Simulation summary

Al$_{7}$ScO$_{12}$ (R$\bar{3}$, #148) by r²SCAN → magnetic moment per atom 0.0 μB per atom
Cu$_{3}$Al (001)/aluminum nitride (11$\bar{2}$0) Schottky contact, coincidence cell 2 by r2SCAN+rVV10 with HSE06 band edges (remark: this method failed a lab check: a barrier's change between two metals on one substrate) → n-type Schottky barrier 3.05 eV, p-type Schottky barrier 2.60 eV
Al$_{2}$CuSiBS$_{7}$ (P3$_{1}$, #144) by r²SCAN → B$_{0}$ 48 GPa
CdIn3GeN5 (P21) by HSE06 → calculated minimum direct band gap 1.19 eV, calculated band gap including spin-orbit coupling 1.19 eV